Computed values

compound	symmetry	functional	result
tetragonal MnZrAs2	P4/nmm	r2SCAN + SOC	spin magnetization 0.58 T
triclinic C7H13N13O5	P-1	r2SCAN+rVV10	calculated VBM–CBM gap 1.56 eV
tetragonal K2RbSeF	P4/mmm	HSE06 hybrid DFT	calculated lowest direct bandgap 3.13 eV; calculated band-gap energy (incl. SOC) 3.01 eV; calculated lowest direct bandgap including spin-orbit interaction 3.01 eV
tetragonal Zn2Pt9Nb	P4/mmm	r2SCAN meta-GGA	ρλ along the worst axis 17.6 ×10⁻¹⁶ Ω m²